formula, system, theory, remark, reduction in lattice thermal conductivity at room temperature [%], defect contribution to the thermal resistivity at room temperature [m K/kW]
3C-SiC, "Pt-on-C substitution (Pt_C), q = +1, S = 1/2, n_def = 1 × 10²⁰ cm⁻³, no scattering by free electrons or holes", PBEsol (partly with r2SCAN force constants) + T-matrix and Boltzmann transport, "the same calculation in r2SCAN missed its lab check on dopants that give free carriers; the defect's scattering is probably a little low; leaves out scattering by the defect's spin or reorientation; from a small supercell, whose images affect the defect strongly; rough, as it relaxed to another structure than r2SCAN's; that move may be an artifact of one k-point; rough, as its distortion may be an artifact of one k-point", 70, 4.9
diamond (C), "substitutional N impurity (N_C), neutral charge state, 1 unpaired electron, defect concentration 1 × 10²⁰ cm⁻³", HSE06 (partly with r2SCAN force constants) + T-matrix and Boltzmann transport, "the same calculation in r2SCAN missed its lab check; leaves out scattering by the defect's spin or reorientation; from a small supercell, whose images affect the defect strongly", 53, 0.42